Calculated properties

Si(111) with a full layer of H, one on each top Si atom, etch step (*Si)SiCl3 → *SiCl + SiCl2(g) (SiCl2 leaving), 1.15 nm² cell | ωB97M-V//r2SCAN+rVV10 (remark: r2SCAN+rVV10 missed its lab check on desorption) | E_rxn to the isolated products 1.80 eV | energy change on desorption of the gaseous product 0.30 eV
the reaction HCl* → Cl* + H* on Rh(111) | rev-vdW-DF2 (remark: not checked against measurements) | reaction energy for separately adsorbed reactants and products -1.52 eV
loss of one H atom from adsorbed CCH2CH2CCCHCHC to the Ru(0001) surface, leaving CCHCH2CCCHCHC* and H* | rev-vdW-DF2 (remark: not checked against measurements) | reaction energy for separately adsorbed reactants and products -0.14 eV
otherwise uncovered (10-10) surface of GaN, reaction CH3* → CH2* + H* (decomposition of an adsorbed fragment; the group's H moves to a surface N atom that is three or more bonds from its site, and its C atom bonds to a surface Ga atom that is two bonds from its site) at two bonded surface atoms (Ga-CH3 and N-H), 1.32 nm² cell | r2SCAN+rVV10 (remark: not checked against measurements) | reaction energy 0.16 eV
clean (100)-oriented TiN surface, reaction SiMe2(nBu)(NMe2) → C8H20NSi* + H* (by C-H scission, with the H going to the surface's N; SiMe2(nBu)(NMe2) = butyl(dimethylamino)dimethylsilane), 1.16 nm² cell | RPBE//r2SCAN+rVV10 (remark: not checked against measurements) | reaction energy to the adsorbed products, relative to the separated reactants 2.02 eV
CH3CO + O → CH2CO + OH reaction with all species adsorbed on Co(0001) | optB88-vdW//rev-vdW-DF2 (remark: not checked against measurements) | reaction energy for separately adsorbed reactants and products 0.52 eV
SiH2N(CH3)2_ads → SiHN(CH3)2_ads + H_ads on silicon-terminated tetragonal WSi2(112) | optB88-vdW//rev-vdW-DF2 (remark: not checked against measurements; the surface itself rearranges) | reaction energy for separately adsorbed reactants and products 0.00 eV
reaction MoCp(CO)2(NO)* → MoCp(CO)(NO)* + CO* on Mo(110) precovered with 11.4 O per nm², 1.75 nm² cell | RPBE//rev-vdW-DF2 (remark: this method puts whole depositions too far uphill; the layer rearranges into a higher form than its reference, and a lower one may exist; the layer has a lower arrangement that the search missed) | reaction energy for separately adsorbed reactants and products -0.80 eV
H-covered Si0.75Ge0.25(001)-2×1, strained to the lattice of Si (−1.0%), reaction H* + H* → H2(g) (recombinative desorption) at the two atoms of one dimer (Si-H and Si-H), 2.36 nm² cell | ωB97M-V//r2SCAN+rVV10 (remark: not checked against measurements; one random arrangement of the alloy) | energy of reaction to the separated products 2.34 eV | energy change of reaction up to the adsorbed products 2.27 eV | ΔE_des of the gaseous product 0.08 eV
surface decomposition of CH3NH2* to CH3NH* + H* on the Al termination of θ-CuAl2(001) | RPBE//rev-vdW-DF2 (remark: not checked against measurements) | reaction energy for separately adsorbed reactants and products -0.15 eV
amorphous SiOCN with 11% H (modelled as Si40O40N18C10H14), reaction Si-O + NH3 → Si-NH2 + H-O of one molecule with one Si-O bond, at one 1.64 Å bond picked as typical, with the attacked Si bonded to 4 O, and the leaving O to 2 Si at an angle of 114° to the bond | r2SCAN on r2SCAN+rVV10 geometries (remark: the same calculation in r2SCAN+rVV10 missed its lab check on reaction energies; the glass is a bond-switching model) | reaction energy relative to the gas-phase molecule and the pristine glass (negative = exothermic) 1.83 eV
the reaction AlH3I* → AlH2I* + H* on Al-terminated Al3Ta(110) | rev-vdW-DF2 (remark: this method puts whole depositions too far uphill) | reaction energy for separately adsorbed reactants and products 0.16 eV
bare β-Si3N4(0001), etch step *Si + *NH2 + HF(g) → *Si-F + NH3(g) (HF turning NH2 into NH3; once the site has reacted with 2 HF), 1.50 nm² cell | RPBE//r2SCAN+rVV10 (remark: not checked against measurements; other bonds change too; the surface is metastable, as it has a lower form) | relative energy of the separated products (separated reactants = 0) -0.61 eV
CH3NC(CH3)NCH* → CH3NC(CH3)N* + CH* on Al-terminated RuAl(100) | optB88-vdW//rev-vdW-DF2 (remark: not checked against measurements; the program warned about an electronic state) | reaction energy for separately adsorbed reactants and products -0.28 eV
reaction Ti(N(CH3)2)3(Cp)* + H* → Ti(N(CH3)2)2(Cp)* + HN(CH3)2* on Si-terminated C49-TiSi2(021) (axes a < c < b) | rev-vdW-DF2 (remark: this method puts whole depositions too far uphill) | reaction energy for separately adsorbed reactants and products -1.05 eV
splitting of adsorbed BH2N(C(CH3)(NCH3))(CH3) into surface-bound BH2 and N,N'-dimethylacetamidinate fragments on the (111) face of iridium, Me-amd: N,N'-dimethylacetamidinate | r2SCAN+rVV10//rev-vdW-DF2 (remark: not checked against measurements; a bond is so stretched that an adsorbate may be little more than its pieces) | reaction energy for separately adsorbed reactants and products 0.09 eV
Cu2O(100) with 5.6 bridging OH/nm² (model of native copper oxide), reaction WF6 → WF5* + F* (with one of the surface's OH pulled off it and onto the W in the product's settled form, so that the unit has no bond to the surface), 1.43 nm² cell | rev-vdW-DF2//r2SCAN+rVV10 (remark: not checked against measurements; a product has no bond to the surface, and might desorb) | ΔE_rxn (separated reactants → adsorbed products, surface annealed) -0.53 eV
the reaction CH3NHCH* → CH3NHC* + H* on Si-terminated MnP-type RhSi(011) (axes b < a < c) | RPBE//rev-vdW-DF2 (remark: not checked against measurements) | reaction energy for separately adsorbed reactants and products 0.63 eV
reaction Ni(Me-amd)2* + H* → Ni(Me-amd)* + HMe-amd* on Si-terminated NiSi2(111), HMe-amd: N,N'-dimethylacetamidine, Me-amd: N,N'-dimethylacetamidinate | RPBE//rev-vdW-DF2 (remark: this method puts whole depositions too far uphill) | reaction energy for separately adsorbed reactants and products -1.11 eV
a-HfO2 slab with 6.7 surface OH per nm², reaction O-H* + Ru(tmm)(CO)3 → O-Ru(CO)3(tmm·H)* (Ru(tmm)(CO)3 = tricarbonyl(trimethylenemethane)ruthenium) at a full inhibitor layer of (dimethylamino)trimethylsilane (bound by SiMe3(NMe2) + H* → SiC3H9* + C2H7N; 2.5 per nm²), 1.19 nm² cell | optB88-vdW//r2SCAN+rVV10 (remark: not checked against measurements; one patch of a glass that a learned potential made) | reaction energy to the adsorbed products, relative to the separated reactants 0.33 eV
a-SiO2 slab with 4.1 surface OH per nm², reaction OH* + ethanedithiol → C2H5S2* + H2O (ethanedithiol = 1,2-ethanedithiol), 1.45 nm² cell | optB88-vdW//r2SCAN+rVV10 (remark: not checked against measurements; one patch of a glass that a learned potential made; the slab has a lower form) | reaction energy to the adsorbed products, relative to the separated reactants -0.34 eV | overall energy change of reaction from isolated reactants to isolated products 0.34 eV | reaction energy from the separated reactants to the separated products, with the surface annealed 0.15 eV | gaseous product desorption energy 0.68 eV
bare Cu(111), reaction HfCp(OMe)3 → C8H13HfO3* + H* (by C-H scission; HfCp(OMe)3 = (cyclopentadienyl)trimethoxohafnium), 0.88 nm² cell | RPBE//r2SCAN+rVV10 (remark: not checked against measurements) | ΔE_rxn (separated reactants → adsorbed products, surface annealed) 1.71 eV
the reaction CH2NH2* → CH2* + NH2* on Al-terminated γ-TiAl(110) | rev-vdW-DF2 (remark: not checked against measurements) | reaction energy for separately adsorbed reactants and products -1.13 eV
SiHCl3_ads → SiHCl2_ads + Cl_ads on silicon-terminated NbSi2(10-12) | optB88-vdW//rev-vdW-DF2 (remark: not checked against measurements) | reaction energy for separately adsorbed reactants and products -0.98 eV
Si(001)-2x1:H containing one P atom in the subsurface position right below the reaction site, reaction SiH2(g) + H* → SiH3* (insertion in a surface bond) at a surface Si atom, 2.36 nm² cell | r2SCAN+rVV10 (remark: not checked against measurements; a structure isn't fully relaxed) | E(product) − E(separated reactants) -2.96 eV
formation of CH2CCH2* and C* from CH2C(C)CH2* on the Mo/N-terminated (001) facet of β-phase Mo2N | r2SCAN+rVV10//rev-vdW-DF2 (remark: not checked against measurements) | reaction energy for separately adsorbed reactants and products -0.33 eV
amorphous Al2O3 with 7.2 OH per nm², reaction O-H* + IMe → O* and (IMe·H)* (IMe = 1,3-dimethylimidazol-2-ylidene), 1.11 nm² cell | HSE06-D3(BJ)//r2SCAN+rVV10 (remark: not checked against measurements; one patch of a glass that a learned potential made; the slab has a lower form) | reaction energy to the adsorbed products, relative to the separated reactants -1.81 eV
SiHBr2(ads) → SiBr2(ads) + H(ads) on hexagonal MoSi2(10-11) (Si termination) | RPBE//rev-vdW-DF2 (remark: not checked against measurements; the surface itself rearranges) | reaction energy for separately adsorbed reactants and products -0.72 eV
W(110) + 3.5 F nm⁻² (terrace), etch step *WF4 + *F → WF5(g) (the W is an adatom, and takes F from the terrace), 1.13 nm² cell | RPBE//r2SCAN+rVV10 (remark: not checked against measurements; the open-shell product is less sure; the reference surface isn't in its lowest form; the surface rearranged as it relaxed) | E_rxn to the isolated products 2.97 eV | energy change on desorption of the gaseous product 2.33 eV | energy to desorb the gaseous product from its lowest-energy adsorbed form found 2.38 eV
amorphous phase of Si2N2O, reaction Si-N + H2O → Si-OH + H-N of one molecule with one Si-N bond, at one 1.87 Å bond picked for a low product, with the attacked Si bonded to 1 O and 3 N, and the leaving N to 3 Si at angles of 89° and 153° to the bond | PBE0-D3(BJ) on r2SCAN+rVV10 geometries (remark: the same calculation in r2SCAN+rVV10 missed its lab check on reaction energies; a learned potential made the glass) | reaction energy relative to the gas-phase molecule and the pristine glass (negative = exothermic) -1.98 eV
H loss from CNH2* to give CNH* and H* on the Si-terminated (210) facet of HfSi (axis convention b < c < a) | r2SCAN+rVV10//rev-vdW-DF2 (remark: not checked against measurements) | reaction energy for separately adsorbed reactants and products 0.25 eV
O* + NH3* → OH* + NH2* on Al-terminated Al3Ti(110) | RPBE//rev-vdW-DF2 (remark: not checked against measurements) | reaction energy for separately adsorbed reactants and products 0.27 eV